Computed values

1. UAl3 (Pm-3m): r²SCAN absorption of a small sphere in water (400 to 700 nm) 14 μm²/μm³, absorption of a small sphere in water (700 to 1350 nm) 5.1 μm²/μm³
2. Ba₂Pt₃RhO₁₂ (barium platinum rhodium oxide) (R3̄m): r²SCAN electrons per atom (filled shells, Ba 5p) 5.9, band centre from the Fermi level (filled shells, Ba 5p) -11.95 eV, electrons per atom (filled shells, Pt 5d) 7.3, band centre from the Fermi level (filled shells, Pt 5d) -4.51 eV, electrons per atom (filled shells, Rh 4d) 6.7, band centre from the Fermi level (filled shells, Rh 4d) -3.71 eV
3. ZnInGaTeSe3 (P1): r²SCAN+rVV10 electron density of states mass 0.17 m_e, effective density of conduction states at 300 K 1.7e+18 per cm³, distance to the next conduction band 1.13 eV, hole mass 0.57 m_e, hole density of states mass 1.0 m_e, effective density of valence states at 300 K 2.7e+19 per cm³
4. In₂Sb₂O₅Cl₂ (P1̄): r²SCAN+rVV10 energy above hull 1 meV/atom, cohesive energy 4.14 eV/atom, density 5.04 g/cm³, formation energy with spin-orbit coupling -1.605 eV/atom
5. Fr₂AgScBr₆ (francium silver scandium bromide) (Fm3̄m): r²SCAN+rVV10 electrons per atom (filled shells, Ag 4d) 9.9, band centre from the valence band top (filled shells, Ag 4d) -1.94 eV, electrons per atom (filled shells, Sc 3d) 1.6, electrons per atom (filled shells, Br 4p) 5.6, band centre from the valence band top (filled shells, Br 4p) -1.68 eV
6. Rb₂USb₃O₁₂ (R3̄m): r²SCAN electrons per atom (filled shells, Sb 5s) 0.7, band centre from the Fermi level (filled shells, Sb 5s) -7.95 eV, electrons per atom (filled shells, Sb 5p) 1.0, band centre from the Fermi level (filled shells, Sb 5p) -4.51 eV, electrons per atom (filled shells, O 2p) 4.9, band centre from the Fermi level (filled shells, O 2p) -2.10 eV
7. MgIn2As2 (P63/mmc): r²SCAN resistivity times mean free path along worst axis 143 ×10⁻¹⁶ Ω m²
8. Fe₅Pt₆Ge (iron platinum germanide) (Immm): r²SCAN net moment 1.5 μB/atom
9. Ti6FeS2 (P-62m): r²SCAN resistivity times mean free path along worst axis 35.1 ×10⁻¹⁶ Ω m², spin polarisation of current 15 %
10. MoFe4Rh (F-43m): r²SCAN electrons per atom (filled shells, Mo 4d) 5.3, band centre from the Fermi level (filled shells, Mo 4d) -2.72 eV, electrons per atom (filled shells, Fe 3d) 6.7, band centre from the Fermi level (filled shells, Fe 3d) -2.61 eV, electrons per atom (filled shells, Rh 4d) 8.3, band centre from the Fermi level (filled shells, Rh 4d) -2.67 eV
11. MnFeRuGe (manganese iron ruthenium germanide) (F4̄3m): r²SCAN interband ε2 (0.5 eV) 68, interband ε2 (0.75 eV) 46, interband ε2 (1 eV) 31, interband ε2 (1.25 eV) 21, interband ε2 (1.5 eV) 23, interband ε2 (2 eV) 20
12. K₃Sm₂ErO₆ (potassium samarium erbium oxide) (C2/m): r²SCAN (remark: 4f levels left out) calculated least direct gap 4.42 eV